Si0.5Ge0.5(100)-(2×1), with one H on each dimer atom versus amorphous SiO2 with 4.1 OH per nm², initial uptake of tricarbonyl(trimethylenemethane)ruthenium after the inhibitor (dimethylamino)trimethylsilane (100 Pa; a layer with a one-molecule gap in each cell wherever it stays), precursor at 10 Pa by transition-state theory on r2SCAN+rVV10 (no better than guessing on published processes) (remark: this method missed its lab check on sticking probabilities; first steps on ideal surfaces, not a film's selectivity; one patch of a glass that a learned potential made; the limits are for a further step that takes 1 s or no time; the reference surface relaxed to a lower form; the slab has a lower form; this approach missed its lab check on selectivity; uptake on H-terminated SiGe is rough; uptake on SiO2 is rough) => log10[r_uptake(H-terminated SiGe)/r_uptake(SiO₂)] at 250 °C (lower bound) 0.5, upper limit of log10(uptake rate on H-terminated SiGe / uptake rate on SiO₂) at 250 °C 2.3